Simulation summary

Q: What does r²SCAN give for Ti6RhZn5 in Immm?
A: The plasma energy is 1.76 eV, the Fermi velocity vF (rms) is 1.82 ×10⁵ m/s, the product of resistivity and mean free path is 31.4 ×10⁻¹⁶ Ω m², the ħω_p,min is 1.34 eV, the highest plasma frequency ωp in any direction is 2.12 eV and the figure of merit ρλ along the optimal transport axis is 22.5 ×10⁻¹⁶ Ω m².

Task: estimate the r²SCAN result for Y3RhPt2GaSn2 in Amm2, No. 38.
Answer: plasma energy 3.81 eV, Fermi velocity vF (rms) 5.06 ×10⁵ m/s, product of resistivity and mean free path 18.2 ×10⁻¹⁶ Ω m², ħω_p,min 2.96 eV, highest plasma frequency ωp in any direction 5.09 eV and figure of merit ρλ along the optimal transport axis 10.5 ×10⁻¹⁶ Ω m²

Q: What does r²SCAN give for La2RhPt6B in R-3m, No. 166?
A: The plasma energy is 3.72 eV, the Fermi velocity vF (rms) is 4.06 ×10⁵ m/s, the product of resistivity and mean free path is 15.5 ×10⁻¹⁶ Ω m², the ħω_p,min is 3.69 eV, the highest plasma frequency ωp in any direction is 3.73 eV and the figure of merit ρλ along the optimal transport axis is 15.0 ×10⁻¹⁶ Ω m².

Task: estimate the r²SCAN result for MnPd4Al3 in R-3m, No. 166.
Answer: plasma energy 6.35 eV, Fermi velocity vF (rms) 8.30 ×10⁵ m/s, product of resistivity and mean free path 10.6 ×10⁻¹⁶ Ω m², ħω_p,min 5.35 eV, highest plasma frequency ωp in any direction 6.79 eV and figure of merit ρλ along the optimal transport axis 9.55 ×10⁻¹⁶ Ω m²

Q: What does r²SCAN give for CaLaGa2 in P4/mmm, No. 123?
A: The plasma energy is 4.44 eV, the Fermi velocity vF (rms) is 5.78 ×10⁵ m/s, the product of resistivity and mean free path is 15.4 ×10⁻¹⁶ Ω m², the ħω_p,min is 4.36 eV, the highest plasma frequency ωp in any direction is 4.61 eV and the figure of merit ρλ along the optimal transport axis is 13.7 ×10⁻¹⁶ Ω m².

Task: estimate the r²SCAN result for CrNi14Ge in P4/mmm, No. 123.
Answer: plasma energy 3.63 eV, Fermi velocity vF (rms) 2.29 ×10⁵ m/s, product of resistivity and mean free path 11.2 ×10⁻¹⁶ Ω m², ħω_p,min 3.08 eV, highest plasma frequency ωp in any direction 3.88 eV and figure of merit ρλ along the optimal transport axis 10.1 ×10⁻¹⁶ Ω m²

Q: What does r²SCAN give for Nd2Pd3Ge5 in Ibam, No. 72?
A: The plasma energy is 3.18 eV, the Fermi velocity vF (rms) is 4.81 ×10⁵ m/s, the product of resistivity and mean free path is 26.3 ×10⁻¹⁶ Ω m², the ħω_p,min is 2.46 eV, the highest plasma frequency ωp in any direction is 3.59 eV and the figure of merit ρλ along the optimal transport axis is 21.6 ×10⁻¹⁶ Ω m².

Q: What does r²SCAN give for Pd12PtSn3 in P4/mmm, No. 123?
A: The plasma energy is 2.46 eV, the Fermi velocity vF (rms) is 2.97 ×10⁵ m/s, the product of resistivity and mean free path is 28.5 ×10⁻¹⁶ Ω m², the ħω_p,min is 2.04 eV, the highest plasma frequency ωp in any direction is 2.64 eV and the figure of merit ρλ along the optimal transport axis is 25.3 ×10⁻¹⁶ Ω m².